Computed values

Co2NiSi5V (Imm2); DFT-LDA; DOS near E_F (about ±0.2 eV) 0.281 states/eV per atom
Ga2In2STe5 (Cm); DFT (PBEsol); DOS near E_F (about ±0.2 eV) 0.064 states/eV per atom